Computed values

Q: What does r2SCAN+D4 give for Li2AgBiS4 (I-42m)?
A: The atomic volume is 23 Å³ per atom.

Q: What does DFT (LDA) give for Hf2CuGe (P4/mmm)?
A: The atomic volume is 16 Å³ per atom.

Q: What does DFT-HSE06 give for HfTi2SiO8 (Cmm2)?
A: The atomic volume is 10 Å³ per atom.

Task: estimate the WC result for HfRuIrAl (F-43m).
Answer: atomic volume 15 Å³ per atom